DFT results

We ran r2SCAN on an In atom (bonded to 6 O; to 5 O without the defect; 2.70 Å from the defect) at interstitial H (charge +1; as a hydroxyl; nearest metals Zn at 2.3 Å, In at 2.6 Å, In at 2.7 Å, In at 2.7 Å and In at 2.8 Å) in amorphous indium zinc oxide with an atomic In:Zn ratio of 2:1 (remark: such values missed their lab check, which had only other elements; a learned potential made the glass; the structure isn't a minimum in HSE06) and found that its indium-115 quadrupolar coupling C_Q is 243 MHz and its electric field gradient asymmetry parameter is 0.89.
When diffusion of the Ti vacancy along the (113) twin boundary in C54 TiSi2 (lattice parameters labelled so that a < b < c) is calculated with PBEsol (remark: not checked against measurements), the Em along [11̄0] is 3.00 eV.